DFT (r2SCAN) run on Mg2Ir2Ga3 (C2/m), -2.4% biaxial strain in the (001) plane finished: density of states within about 0.2 eV of the Fermi level = 0.324 states/eV per atom, mean in-plane stress, positive in tension = -3.686 GPa
vdW-DF-cx run on Au₃La₂Pd₂ (C2/m, No. 12), under biaxial strain of +1.5% in the (010) plane, other dimensions fixed finished: density of states within about 0.2 eV of the Fermi level = 0.452 states/eV per atom